DFT results

BaSr₂Au₃Zn₆Ga₃ [Fmm2, No. 42] by HSE06 (remark: doubtful: it includes the strain energy of another functional's geometry) => ΔE_mix vs. I4mm BaAuZn₂Ga and I4mm SrAuZn₂Ga 0.817 meV atom⁻¹